Simulation summary

SiCl₄ on Si-terminated CoSi₂(111) with a preadsorbed PF₃ density of 1.8 × 10¹⁴ cm⁻², cell cross-section 1.12 nm^2 by rev-vdW-DF2 → r_max(Cl–Si), adsorbate-internal bonds 2.04 Å
SiHCl₃/C54-TiSi₂(111) (Si termination, Cl precoverage 10.3 nm⁻²), cell cross-section 1.36 nm^2 by rev-vdW-DF2 (remark: the surface itself rearranges; the layer rearranges into a lower form than its reference; the layer has a lower arrangement that the search missed; may include a further rebuilding of the surface) → r_max(Cl–Si), adsorbate-internal bonds 2.05 Å, Si–H bond distance in the adsorbate 1.48 Å
SiCl₄_ad on the Si termination of tetragonal WSi₂(112) already bearing O adatoms at an areal density of 12.1 nm⁻², cell cross-section 1.24 nm^2 by rev-vdW-DF2 (remark: the surface itself rearranges; may include a further rebuilding of the surface) → r_max(Cl–Si), adsorbate-internal bonds 2.05 Å